IrF4 on the (111) surface of iridium was studied in rev-vdW-DF2, where its change in zero-point energy upon adsorption equals 0 eV, its net atoms-in-molecules (AIM) charge of the adsorbate equals -0.91 e, its work-function difference between the surface with and without the adsorbate, one adsorbate per 1.03 nm² equals 0.59 eV and its highest harmonic vibrational frequency of the adsorbate equals 579 cm-1.
Within HSE06 on r2SCAN geometries, an O atom (bonded to 4 In at 2.14 to 2.21 Å) in non-crystalline In–Ga–Zn oxide with [In]:[Ga]:[Zn] = 2:1:1 (defect-free, melt-quenched sample 5) (remark: such values missed their lab check; a learned potential made the glass) is found to have a nuclear quadrupole coupling constant C_Q of ¹⁷O of 1.80 MHz.
Within scalar-relativistic r2SCAN, an isolated pair of neutral P and Tc atoms (lowest electronic state found) is found to have an energy difference ΔE between the second-lowest and lowest electronic configurations found at a separation of 0.8 Å of 0.69 eV, an energy difference ΔE between the second-lowest and lowest electronic configurations found at a separation of 0.9 Å of 0.44 eV, an energy difference ΔE between the second-lowest and lowest electronic configurations found at a separation of 1 Å of 0.72 eV, an energy difference ΔE between the second-lowest and lowest electronic configurations found at a separation of 1.2 Å of 0.51 eV, an energy difference ΔE between the second-lowest and lowest electronic configurations found at a separation of 1.3 Å of 0.28 eV and an energy difference ΔE between the second-lowest and lowest electronic configurations found at a separation of 1.4 Å of 0.40 eV.
Within rev-vdW-DF2, Mo/N-terminated β-Mo2N(001) with adsorbed MoNBr is found to have a shortest Mo(adsorbate)–Mo(surface) bond length of 2.66 Å, a smallest bond length between Br of the adsorbate and Mo of the surface of 2.71 Å, a smallest bond length between N of the adsorbate and Mo of the surface of 1.99 Å, a d(Mo–Br) in the adsorbate of 2.58 Å and a d(Mo–N) in the adsorbate of 1.77 Å.
Within PBE0-D3(BJ) on r2SCAN+rVV10 geometries, one CO molecule in hydrogenated amorphous carbon (a-C:H) with 36% H (modelled as C96H54) (at one cell's lowest site, centred 2.64 Å from the nearest atom of the undisturbed glass, closest contact O to H 2.67 Å) (remark: not checked against measurements; the glass is a bond-switching model; for the intact gas, which may also react with the glass) is found to have an E_sol (vs. free gas, < 0 if bound) of -0.31 eV.
an isolated Ru adatom on Ru(0001) with in-surface Sn at a concentration of 1/4 ML was studied in DFT (PBEsol) (remark: functionals disagree on its spin; the added element's arrangement is assumed), where its adatom–Ru bond length (shortest) at the lowest-barrier diffusion transition state equals 2.21 Å, its height above the topmost atom of the clean surface at the saddle point of the lowest-barrier hop equals 1.39 Å, its Bader charge at the saddle point for the most favorable hop equals -0.13 e and its absolute value of the Hirshfeld-projected spin moment on the adatom, easiest-hop TS equals 0.00 μB.
Within LAK, cuprostibite (dicopper antimonide) (remark: not checked against measurements) is found to have a S_F, summed over both spins of 25.9 Å⁻², a mean Fermi velocity v_F of 10.2 ×10⁵ m/s and a Fermi-level DOS per atom of 0.262 states/(eV atom).
A N-on-Ga antisite in hexagonal gallium mononitride (charge -1, spin 1/2, about Cs symmetry, nucleus: Ga with 4 N at 1.92 to 1.99 Å, 2.75 Å from the atom with the most spin, mean of 2 alike) was studied in r2SCAN on HSE06 geometries (remark: the isotropic part lacks core polarization; in a test radical the isotropic part was over 25% off the all-electron value), where its isotropic hyperfine parameter a(⁶⁹Ga) equals 198 MHz and its b(⁶⁹Ga) (axial hf term, A∥ = a + 2b) equals 10.3 MHz.
Hf-site W in orthorhombic hafnium dioxide in Pca2_1, No. 29 was studied in DD-RSH-CAM, where its minimum W–O interatomic distance in charge state -1 equals 2.07 Å, its tungsten displacement from the lattice site in the -1 charge state equals 0.29 Å, its minimum W–O interatomic distance in charge state -3 equals 2.02 Å, its tungsten displacement from the lattice site in the -3 charge state equals 0.70 Å, its minimum W–O interatomic distance in charge state -4 equals 2.01 Å and its tungsten displacement from the lattice site in the -4 charge state equals 0.74 Å.
Within r2SCAN meta-GGA, an O atom (bonded to 1 In, 1 Ga and 1 Zn; 3.92 Å from the defect) at an O vacancy holding one H (charge +1; as H on metal; the missing O was bonded to 3 In and 1 Zn; nearest metals Zn at 2.0 Å, In at 2.2 Å, In at 2.5 Å, In at 2.5 Å and In at 3.6 Å) in non-crystalline In–Ga–Zn oxide with [In]:[Ga]:[Zn] = 3:1:2 (remark: not checked against measurements; a learned potential made the glass; without the cell's charged background, about 0.2 eV higher per unit of positive charge; with the core hole its sign may differ) is found to have an initial-state ΔBE(O 1s) vs. the O mean in the defect-free film of -0.15 eV and an O 1s binding energy shift in the initial-state approximation, relative to the same atom without the defect of 0.02 eV.
A Ga atom (bonded to 5 O; 3.91 Å from the defect) at an O vacancy holding one H (charge +1; as H on metal; the missing O was bonded to 1 In, 1 Ga and 2 Zn; nearest metals Ga at 1.9 Å, Zn at 2.1 Å, Zn at 2.5 Å, In at 2.6 Å and Ga at 3.5 Å) in InGaZnO4 quenched into the amorphous state at 3 K ps⁻¹ was studied in r2SCAN meta-GGA (remark: such values missed their lab check; a learned potential made the glass), where its ⁷¹Ga NMR quadrupolar coupling parameter C_Q equals 18.6 MHz and its electric field gradient asymmetry parameter equals 0.33.
Within B2GP-PLYP-D3(BJ)//ωB97X-D3(BJ), the gas-phase ion-pair formation e⁻ + TeCl(SMe) → TeCl⁻ + SMe⁺ + e⁻ (remark: not checked against measurements) is found to have a thermodynamic threshold energy at 0 K of 9.06 eV.
Within harmonic transition-state theory on RPBE//rev-vdW-DF2, the decomposition Si3H8* → SiH3SiHSiH3* + H* over Si-terminated PtSi(011), indexed with b < a < c (remark: the reactant is unbound in this method, so this means little) is found to have a lg(k_fwd/s⁻¹) at 200 °C of 10.9, a lg(k_fwd/s⁻¹) at 300 °C of 11.1 and a lg(k_fwd/s⁻¹) at 400 °C of 11.3.
Within HSE06-D3(BJ)//r2SCAN+rVV10, the ligand transfer O* + SF4 → O-SF3* + F*, which hands F to a top Mg atom (originally bonded to 5 O) on bare (100) facet of MgO (surface unit cell of 1.41 nm²) (remark: not checked against measurements) is found to have a forward activation barrier starting from the adsorbed reactant of 0.57 eV, an energy of the TS referenced to the separated reactants of -0.77 eV and a reverse barrier of 0.17 eV.
Within r2SCAN+rVV10, lanthanum-doped monoclinic HfO2, S.G. P21/c, 6.25% cation-site doping, O-site vacancies 1.56% compensating and 3.12% uncompensated (fully relaxed Hf30La2O61 supercell, one special quasi-random structure) is found to have a mean Bader charge on La atoms of 1.94 e, a mean Bader charge on Hf atoms of 2.64 e and a mean Bader charge on O atoms of -1.36 e.
3-atom Rh cluster on the W(110) surface (lowest-energy isomer identified, without surface reaction) was studied in r2SCAN+rVV10 (remark: this method missed its lab check), where its energy released per atom when isolated adatoms aggregate into the cluster (positive if exothermic) equals 0.10 eV, its binding energy of one atom to the rest of the adsorbed cluster, relative to an isolated adatom (positive if bound) equals 0.25 eV, its formation energy per atom with respect to bulk metal equals -0.63 eV and its binding energy per atom relative to free atoms (positive = bound) equals 6.42 eV.
gaseous AlH2(OMe2) (name: (dimethyl ether)dihydridoaluminium) was studied in ωB97M-V//ωB97X-D3(BJ) (remark: not checked against measurements), where its adiabatic electron affinity (anion is a weakly bound complex of fragments) equals 0.56 eV.
Within PBEsol + Boltzmann transport with a constant mean free path, hexagonal Ga2Rh3La in P6/mmm, No. 191 (r2SCAN-optimized geometry) (remark: the same calculation in r2SCAN missed its lab check; may not be converged; so anisotropic that a polycrystal's value can lie far from the mean) is found to have an apparent carrier density 1/(e·abs(⟨R_H⟩)) at 295 K of 1.88 ×10²² cm⁻³ and a 295 K Hall mobility per nm of MFP of 2.88 cm²/Vs.
The reaction [C2H3O2]* + TiCl4 → Cl* + [C2H3O2]TiCl3 at a full inhibitor layer of acetic acid (bound by AcOH + NH2* → C2H3O2* + NH3; 4.3 per nm²), less one molecule per cell, on a-Si3N4 with 4.3 NH2/nm² and 4.3 NH/nm² (lateral cell area 1.16 nm², under 10 Pa of gas) was studied in transition-state theory on optB88-vdW//r2SCAN+rVV10 (remark: not checked against measurements; its edge-sharing tetrahedra may be unusually reactive; one patch of a glass that a learned potential made; the slab has a lower form; with estimated vibrations), where its common logarithm of the forward reaction rate coefficient (per second, from the adsorbed state) at 250 °C equals -7.5.
B on O's site in ZrO2 in Pca21 (on the 4a site with 4 Zr + 3 O neighbours at a mean 2.35 Å) was studied in r2SCAN with HSE06 band edges (remark: a charge may not be stable; the host's gap may be too narrow), where its (+1/-3) level relative to the valence band maximum equals 4.19 eV and its (+1/-3) level's depth below the conduction band minimum equals 1.31 eV.
*CH3C(CH2)N → *CH3C(CH)N + *H on Al3Ta(110) (Al-terminated) was studied in RPBE//rev-vdW-DF2, where its activation energy from the adsorbed reactant equals 1.40 eV.
gaseous Si(nPr)Cl3⁻ (doublet, anion of: trichloro(propyl)silane) was studied in ωB97X-D3(BJ), where its center-to-ligand Si-C separation equals 1.890 Å, its smallest silicon–chlorine internuclear separation (central atom to ligand) equals 2.122 Å, its longest Si(center)–Cl(ligand) distance equals 2.285 Å, its smallest C–Si–Cl bond angle equals 96 deg, its largest angle subtended at Si by C and Cl equals 104 deg and its smallest ∠(Cl–Si–Cl) equals 98 deg.
Within r2SCAN meta-GGA, hexagonal PtZr6Sb2 in P-62m, No. 189 (r2SCAN-optimized geometry) is found to have a mean Fermi velocity v_F of 3.81 ×10⁵ m/s.
Within RPBE on rescaled r2SCAN geometries, a self-supporting film (orientation (110), thickness 0.46 nm) of orthorhombic titanium disilicide in Cmcm, No. 63 (8 atomic layers, symmetric Si termination, as-cut d_12 = 0.40 Å to the subsurface Si layer, T = 300 K, I ∥ [001]) (remark: not checked against measurements) is found to have a G_ball/W (ΔE_F = -0.2 eV) of 2.24 G₀/nm, a G_ball/W (ΔE_F = -0.1 eV) of 3.25 G₀/nm, a G_ball/W (ΔE_F = +0.1 eV) of 4.91 G₀/nm and a G_ball/W (ΔE_F = +0.2 eV) of 4.36 G₀/nm.
Within HSE06 hybrid DFT, wz-ZnO with Al and compensating vacancies on 12.5% and 6.25% of the cation lattice sites, respectively (zero stress, single Zn39Al6O48 SQS, monodomain state) (remark: the same calculation in r2SCAN+rVV10 missed its lab check) is found to have a piezoelectric strain constant d33 of 11.0 pm/V, a piezoelectric strain constant d31 of -5.2 pm/V, a piezoelectric strain constant d15 of -9.3 pm/V and a piezoelectric strain coefficient d33,f of a laterally clamped film, along c of 6.23 pm/V.
Within ωB97X-D3(BJ), gaseous SeCl3⁺ (singlet, cation of: selenium trichloride) is found to have a Se Hirshfeld charge of 0.61 e and a Hirshfeld (stockholder) charge of each Cl atom of 0.13 e.
Within ωB97M-V/C-PCM//B3LYP-D4, the aqueous cleavage of the Si-N bond of Si(NH2)3-NHSi(CH3)3 (a cluster model of SiCN) by acid hydrolysis with H3O⁺ (3 further explicit waters, etchant at 1 mol/L, associative path) (remark: this method missed its lab check) is found to have a ΔG_RC relative to isolated reactants (T = 25 °C) of -33.5 kJ mol⁻¹, a first transition-state free energy referenced to the reactants at infinite separation (silicon–oxygen bond formation, 25 °C) of -16.8 kJ mol⁻¹, a Gibbs free energy of the first intermediate (adduct) relative to the separated reactants at 25 °C of -18.0 kJ mol⁻¹, a relative Gibbs energy of TS2 (hydrogen transfer, 25 °C, separated reactants as zero) of -0.5 kJ mol⁻¹, a ΔG of the second intermediate vs. separated reactants (adduct, 25 °C) of -5.1 kJ mol⁻¹ and a G_rel of the 3rd TS (2 H transfers, T = 25 °C, separated reactants as reference) of -5.8 kJ mol⁻¹.
gaseous [BMe2Et]2 was studied in PBE0-D3(BJ), where its shortest B-C bond length (center to ligand) equals 1.567 Å, its maximum B-C distance between the central atom and its ligands equals 1.571 Å, its IAO partial charge of the central B atom equals 0.39 e, its q(B) of the central atom from Bader analysis equals 2.00 e and its M–M distance, where M is the central atom equals 3.860 Å.
the gas-phase dissociative electron attachment e⁻ + SeCl(OiPr) → Se(OiPr) + Cl⁻ was studied in ωB97M-V//ωB97X-D3(BJ) (remark: not checked against measurements), where its thermodynamic threshold energy at 0 K equals -0.96 eV.
The band of the C-H stretch of CH bonded to three C (5 modes per cell) at the reacting site before the step C-H* + MoO2Cl2 → C-MoO2Cl* + HCl on diamond(111), with one H on each top C atom (0.9 nm² cell) was studied in rev-vdW-DF2, where its average length of the stretching bonds equals 1.115 Å.
the sublimation Al2(C2H6NO)2(Et)4(s) → Al2(C2H6NO)2(Et)4(g) (C2H6NO has SMILES NCC[O-]) (P21/c phase, molecular solid, 2 formula units in each primitive cell) was studied in rev-vdW-DF2 (remark: this method missed its lab check on differences between like compounds; probably too high, as the crystal has no thermal expansion or disorder), where its entropy of sublimation at 298 K and 1 bar equals 261 J/(mol K).
A Ti interstitial defect in 4H-carborundum in P6_3mc, No. 186 (4H polytype, charge +3, spin 1/2, about Cs symmetry, nucleus: Si with 4 C at 1.84 to 1.97 Å and 1 Ti at 2.54 Å, 2.54 Å from the atom with the most spin) was studied in HSE06 hybrid DFT, where its spin density integrated over the atom's Voronoi cell equals 0.018 electrons, its l = 0 projected spin population in the atom's PAW sphere equals -0.001 electrons, its PAW-sphere p spin population of the atom equals -0.007 electrons and its N_d↑ − N_d↓ in the atom's PAW sphere equals 0.013 electrons.